According to LAK on r²SCAN geometries, a Ga atom (bonded to 4 O; to 5 O without the defect; 2.24 Å from the defect) at an O vacancy holding one H (charge -1; as H on metal; the missing O was bonded to 1 In, 2 Ga and 1 Zn; nearest metals Ga at 2.0 Å, Zn at 2.0 Å, Ga at 2.2 Å, In at 2.4 Å and Zn at 3.3 Å) in amorphous form of InGaZnO4 (remark: such values missed their lab check; a learned potential made the glass; it may ionize in a larger cell; metals trap two of the electrons, and in HSE06 such forms are almost never as stable as charge +1) has a nuclear quadrupole coupling constant C_Q of ⁷¹Ga of 18.7 MHz.